DFT results

## Nb4NiAs in P4/mcc, Ti-on-Nb substitution, 1 out of 16
r2SCAN results
unit-cell parameter a: 6.217 Å
c lattice constant: 5.048 Å
mean dopant-site bond length (CN = 5): 2.670 Å
ΔV/V (per-atom volumes): -0.308 %

## ordered Ga0.25Al0.75Sb in Pm, Pb-on-Ga substitution, 1 out of 4
r2SCAN results
unit-cell parameter a: 7.213 Å
b lattice parameter: 4.380 Å
c lattice constant: 7.590 Å
mean dopant-site bond length (CN = 4): 2.954 Å
ΔV/V (per-atom volumes): 2.257 %

## Sc4Pt2PdAg in R-3m
r2SCAN results
unit-cell parameter a: 4.683 Å
c lattice constant: 22.95 Å

## Sb2SeTe2 in Pnma, Br-on-Se substitution, 1 out of 8
PBEsol results
unit-cell parameter a: 9.109 Å
b lattice parameter: 6.071 Å
c lattice constant: 11.93 Å
mean dopant-site bond length (CN = 2): 2.900 Å
ΔV/V (per-atom volumes): -0.893 %

## lithium niobate-type MgTiO3, Ir-on-Ti substitution, dopant: Ir, 25%
HSE06 results
unit-cell parameter a: 5.071 Å
c lattice constant: 13.68 Å
mean dopant-site bond length (CN = 3): 1.969 Å
ΔV/V (per-atom volumes): 0.287 %

## Ti2C in Fd-3m, Ba-on-Ti substitution, dopant: Ba, 12.5%
r2SCAN results
unit-cell parameter a: 8.897 Å
mean dopant-site bond length (CN = 3): 2.749 Å
ΔV/V (per-atom volumes): 9.838 %

## H2FePO5 in C2/c, N-on-O substitution (next to 2 H), dopant: N, 10%
HSE06 results
remark: not the ground state
unit-cell parameter a: 6.761 Å
b lattice parameter: 7.860 Å
c lattice constant: 7.400 Å
mean dopant-site bond length (CN = 2): 1.038 Å
ΔV/V (per-atom volumes): -0.342 %

## LiMgInO3 in Imm2
HSE06 results
unit-cell parameter a: 3.098 Å
b lattice parameter: 4.255 Å
c lattice constant: 9.298 Å
crystal density: 5.258 g/cc
mean NN distance: 2.123 Å
shortest interatomic distance d_min: 2.108 Å

## MgCdSTe in I212121, P substituting for S, 1 in 8
r2SCAN results
unit-cell parameter a: 6.089 Å
b lattice parameter: 6.101 Å
c lattice constant: 12.45 Å
mean dopant-site bond length (CN = 4): 2.504 Å
ΔV/V (per-atom volumes): 0.228 %

## SrPtCuGa2 in P4/nmm
r2SCAN results
unit-cell parameter a: 4.414 Å
c lattice constant: 9.929 Å

## Ti2Mo2C3 in P-1
r2SCAN results
unit-cell parameter a: 3.066 Å
b lattice parameter: 5.310 Å
c lattice constant: 5.233 Å
crystal density: 6.702 g/cc
mean NN distance: 2.092 Å
mean interatomic distance between molybdenum and its 5 nearest neighbouring atoms: 2.153 Å

## CuF3, Br-on-F substitution in a sheet, 1 out of 24
HSE06 results
unit-cell parameter a: 5.066 Å
thickness between the outermost atoms: 2.829 Å
mean dopant-site bond length (CN = 2): 2.450 Å
relative variation of the area per atom: 1.963 %